Crystal	Symmetry	Theory	Result
SnCdS$_2$	No. 5	HSE06	CBM effective mass 0.30 mₑ
AgLiIn$_2$Se$_4$	No. 82	DD-r2SCANH	calculated band-gap energy 2.14 eV
La$_4$CSeS$_2$	No. 10	HISS	calculated band-gap energy 0.00 eV
MoTi$_4$C$_5$	No. 87	r2SCAN	formation enthalpy -0.89 eV atom⁻¹